Calculated properties

- UPO4Cl (Cmcm), (001) surface, 3.5 Å film: HSE06 magnetic moment per atom 0.29 Bohr magnetons per atom